Calculated properties

formula & space group & case & theory & remark & surface energy [J/m2] \\
\hline
In₂RuMg(110) surface & Cmcm & 9.7 Å film & DFT-PBEsol & - & 1.3 \\
MnCrSb₂O₈(010) surface & Cmmm & 9.9 Å film & DFT-HSE06 & not the ground state; doubtful: it includes the strain energy of another functional's geometry & 0.5 \\
ZnLiNaO₂(100) surface & C2/m & 15.8 Å film & DFT-PBEsol & - & 0.5 \\
CoTi(010) surface & Pnma & 12.2 Å film & SevenNet-l3i5 (machine-learned potential) & - & 1.7 \\
CuY₃(110) surface & P4/mmm & 9.8 Å film & MACE-MPA-0 (machine-learned potential) & - & 0.8 \\
Tl3Cd2I7 & Pbam & (010) surface, 22.1 Å film & DFT-PBEsol & - & 0.1 \\
CoTa₂(100) surface & I4/mcm & 9.1 Å film & DFT-HSE06 & doubtful: it includes the strain energy of another functional's geometry & 3.2 \\
ordered Cs₀.₂Rb₀.₈I(112̄0) surface & R3̄m & 5.2 Å film & DFT-HSE06 & - & 0.1 \\
Sc2CoIn & P4/mmm & (110) surface, 6.7 Å film & DFT-PBEsol & - & 1.4 \\
Ti3Ru2 & P4/mmm & (101) surface, 9.0 Å film & HSEsol & doubtful: it includes the strain energy of another functional's geometry & 3.1 \\
ordered Mg₀.₄Cd₀.₆S₀.₂Se₀.₈(112̄0) surface & R3m & 8.4 Å film & DFT (LDA) & doubtful: it includes the strain energy of another functional's geometry & 0.5 \\
FePt3Cu2 & Cmmm & (010) surface, 11.7 Å film & WC & doubtful: it includes the strain energy of another functional's geometry & 2.3 \\